{"compound": "gas-phase reaction Zr(MeCp)(NH2)3 → Zr(MeCp)(NH2)2 + NH2", "method": "a collision-limit estimate on ωB97M-V//PBE0-D3(BJ)", "remark": "not checked against measurements", "upper limit of log10 k∞ (k∞ in s⁻¹) at 200 °C": -24.8, "upper limit of log10 k∞ (k∞ in s⁻¹) at 300 °C": -17.3, "upper limit of log10 k∞ (k∞ in s⁻¹) at 400 °C": -12.0}
{"compound": "gas-phase reaction Mo(OiPr)5 → Mo(OiPr)4 + OiPr", "method": "a collision-limit estimate on PBE0-D3(BJ)", "remark": "not checked against measurements; a ground state's spin is unsure", "upper limit of log10 k∞ (k∞ in s⁻¹) at 200 °C": -12.3, "upper limit of log10 k∞ (k∞ in s⁻¹) at 300 °C": -6.5, "upper limit of log10 k∞ (k∞ in s⁻¹) at 400 °C": -2.5}
{"compound": "the gas-phase reaction Ru(hfac)2 → Ru(hfac) + hfac", "system": "hfac: hexafluoroacetylacetonato", "method": "a collision-limit estimate on ωB97M-V//PBE0-D3(BJ)", "remark": "not checked against measurements; a ground state's spin is unsure", "upper limit of log10 k∞ (k∞ in s⁻¹) at 200 °C": -27.0, "upper limit of log10 k∞ (k∞ in s⁻¹) at 300 °C": -18.4, "upper limit of log10 k∞ (k∞ in s⁻¹) at 400 °C": -12.4}
{"compound": "gas-phase reaction AlH2(NMe2) → AlH2 + NMe2", "method": "a collision-limit estimate on r2SCAN-D4//PBE0-D3(BJ)", "remark": "not checked against measurements", "upper limit of log10 k∞ (k∞ in s⁻¹) at 200 °C": -21.7, "upper limit of log10 k∞ (k∞ in s⁻¹) at 300 °C": -14.6, "upper limit of log10 k∞ (k∞ in s⁻¹) at 400 °C": -9.7}
{"compound": "gas-phase reaction PCl2(NEt2) → PCl2 + NEt2", "method": "a collision-limit estimate on CCSD(T)//PBE0-D3(BJ)", "remark": "not checked against measurements", "upper limit of log10 k∞ (k∞ in s⁻¹) at 200 °C": -13.8, "upper limit of log10 k∞ (k∞ in s⁻¹) at 300 °C": -8.0, "upper limit of log10 k∞ (k∞ in s⁻¹) at 400 °C": -3.9}
{"compound": "the gas-phase reaction Ru(acac)2(CO)2 → Ru(acac)2(CO) + CO", "system": "acac: acetylacetonato", "method": "a collision-limit estimate on ωB97M-V//PBE0-D3(BJ)", "remark": "not checked against measurements", "upper limit of log10 k∞ (k∞ in s⁻¹) at 200 °C": 0.8, "upper limit of log10 k∞ (k∞ in s⁻¹) at 300 °C": 3.8, "upper limit of log10 k∞ (k∞ in s⁻¹) at 400 °C": 5.9}
{"compound": "gas-phase reaction AlCl2(OiPr) → AlCl(OiPr) + Cl", "method": "a collision-limit estimate on PBE0-D3(BJ)", "remark": "not checked against measurements", "upper limit of log10 k∞ (k∞ in s⁻¹) at 200 °C": -35.5, "upper limit of log10 k∞ (k∞ in s⁻¹) at 300 °C": -26.3, "upper limit of log10 k∞ (k∞ in s⁻¹) at 400 °C": -19.9}
{"compound": "the gas-phase reaction HfMeCl3 → HfMeCl2 + Cl", "method": "a collision-limit estimate on ωB97M(2)//PBE0-D3(BJ)", "remark": "not checked against measurements", "upper limit of log10 k∞ (k∞ in s⁻¹) at 200 °C": -39.9, "upper limit of log10 k∞ (k∞ in s⁻¹) at 300 °C": -29.8, "upper limit of log10 k∞ (k∞ in s⁻¹) at 400 °C": -22.8}
{"compound": "gas-phase reaction Mg(acac)2(OMe2) → Mg(acac)2 + Me2O", "system": "acac: acetylacetonato", "method": "a collision-limit estimate on r2SCAN-D4//PBE0-D3(BJ)", "remark": "not checked against measurements", "upper limit of log10 k∞ (k∞ in s⁻¹) at 200 °C": 12.7}
{"compound": "the gas-phase reaction WCl3 → WCl2 + Cl", "method": "a collision-limit estimate on ωB97M(2)//PBE0-D3(BJ)", "remark": "not checked against measurements; a ground state's spin is unsure", "upper limit of log10 k∞ (k∞ in s⁻¹) at 200 °C": -30.4, "upper limit of log10 k∞ (k∞ in s⁻¹) at 300 °C": -22.1, "upper limit of log10 k∞ (k∞ in s⁻¹) at 400 °C": -16.3}
{"compound": "the gas-phase reaction HfCl2(NH2)2 → HfCl2(NH2) + NH2", "method": "a collision-limit estimate on r2SCAN-D4//PBE0-D3(BJ)", "remark": "not checked against measurements", "upper limit of log10 k∞ (k∞ in s⁻¹) at 200 °C": -29.0, "upper limit of log10 k∞ (k∞ in s⁻¹) at 300 °C": -20.9, "upper limit of log10 k∞ (k∞ in s⁻¹) at 400 °C": -15.2}
{"compound": "gas-phase reaction Zr(iBu)4 → Zr(iBu)3 + iBu", "method": "a collision-limit estimate on ωB97M-V//PBE0-D3(BJ)", "remark": "not checked against measurements", "upper limit of log10 k∞ (k∞ in s⁻¹) at 200 °C": -13.1, "upper limit of log10 k∞ (k∞ in s⁻¹) at 300 °C": -7.2, "upper limit of log10 k∞ (k∞ in s⁻¹) at 400 °C": -3.0}
{"compound": "the gas-phase reaction CF3I → CF2I + F", "method": "a collision-limit estimate on r2SCAN-D4//PBE0-D3(BJ)", "remark": "not checked against measurements", "upper limit of log10 k∞ (k∞ in s⁻¹) at 200 °C": -35.1, "upper limit of log10 k∞ (k∞ in s⁻¹) at 300 °C": -25.8, "upper limit of log10 k∞ (k∞ in s⁻¹) at 400 °C": -19.3}
{"compound": "gas-phase reaction [AlH2(OEt)]2 → 2 AlH2(OEt)", "method": "a collision-limit estimate on ωB97M(2)//PBE0-D3(BJ)", "remark": "not checked against measurements", "upper limit of log10 k∞ (k∞ in s⁻¹) at 200 °C": -6.9, "upper limit of log10 k∞ (k∞ in s⁻¹) at 300 °C": -2.2, "upper limit of log10 k∞ (k∞ in s⁻¹) at 400 °C": 1.1}
{"compound": "gas-phase reaction GaEt3(OH2) → GaEt3 + H2O", "method": "a collision-limit estimate on PBE0-D3(BJ)", "remark": "not checked against measurements; at the collision or kT/h limit", "upper limit of log10 k∞ (k∞ in s⁻¹) at 300 °C": 13.1}
{"compound": "gas-phase reaction Co(acac)(C2H4)2 → Co(C2H4)2 + acac", "system": "acac: acetylacetonato", "method": "a collision-limit estimate on CCSD(T)//PBE0-D3(BJ)", "remark": "not checked against measurements; a ground state's spin is unsure; the program warned about an electronic state", "upper limit of log10 k∞ (k∞ in s⁻¹) at 200 °C": -17.6, "upper limit of log10 k∞ (k∞ in s⁻¹) at 300 °C": -11.1, "upper limit of log10 k∞ (k∞ in s⁻¹) at 400 °C": -6.5}